When Mg2PdO4 (Cmmm) is calculated with LDA (remark: doubtful), the electron effective mass is 0.91 electron masses.
We ran HSE on RhSn2 (I4/mcm) and found that its lowest optical phonon at the zone centre (negative if imaginary) is 95.80 cm⁻¹.
We ran HSE on the lithium cadmium aluminum telluride LiCdAlTe3 (No. 8) and found that its computed band gap is 2.18 eV.
We ran HSE06+D3(BJ) on Hf2ZrS2Te4 (C2/m) (remark: doubtful: it includes the strain energy of another functional's geometry) and found that its formation energy is -1.27 eV per atom.
When In2Ga4AsP3Bi2 (C2) is calculated with PET-OMAD-S (machine-learned potential), the volume is 25.6 Å³ per atom.
When elpasolite Cs2KCuF6 (ε_biax = -0.8% in the (111) plane) is calculated with r2SCAN+rVV10, the largest spin moment on one atom is 1.231 μB, the energy relative to the unstrained cell is 0.483 meV/atom and the mean in-plane stress, positive in tension is -0.568 GPa.
When the cesium cadmium tin silicide Cs4Cd2SnSi (No. 38) is calculated with OFR2, the formation energy is -0.16 eV per atom.
We ran HSE on the cobalt copper chromium sulfide CoCuCrS4 (No. 16) (remark: doubtful: it includes the strain energy of another functional's geometry) and found that its energy of mixing from Cu2CrS4 and Co2CrS4 in the P-42m structure is -21.75 meV/atom.
We ran HSE on hexagonal vanadium disilicide (+2.25% [11-20]/[1-100] shear strain) and found that its lowest optical phonon at the zone centre (negative if imaginary) is 167.1 cm⁻¹.
We ran MGGAC on the potassium niobium sulfide K3NbS4 (No. 217) and found that its hole mass (harmonic mean over directions) is 1.404 m_e.
When Ag2InAlS2Se2 (No. 5) is calculated with GGA-PBEsol, the bulk modulus is 62 GPa.
We ran GGA-PBEsol on the calcium magnesium germanide CaMgGe (No. 186) and found that its lowest optical phonon at the zone centre (negative if imaginary) is 108.0 cm⁻¹.